Simulation summary

At the rev-vdW-DF2 level, an ordered monolayer of the amine C10H6F17N (R-NH2 → RNH2*, R = 1H,1H,2H,2H-perfluorodecyl) on clean iridium (111) surface (2.24 molecules per square nanometre, with 1 in the computational cell) shows a number of gauche bonds in the tails of 0 per cell, a mean number of bonds to the surface of 1 per molecule and a bond length from the molecule's N to the surface's Ir of 2.18 Å.

At the rev-vdW-DF2 level, an ordered monolayer of the alcohol C12H26O (R-OH → RO* + H*, R = dodecyl, H* on a surface anion) on uncovered (10-10) surface of hexagonal wurtzite-type ZnO (4.47 molecules per square nanometre, with 3 in the computational cell) (remark: protons moved, so the layer isn't quite the equation's product) shows a number of gauche bonds in the tails of 0 per cell, a mean number of bonds to the surface of 1 per molecule and a mean bond length from the molecule's O to the surface's Zn of 1.96 Å.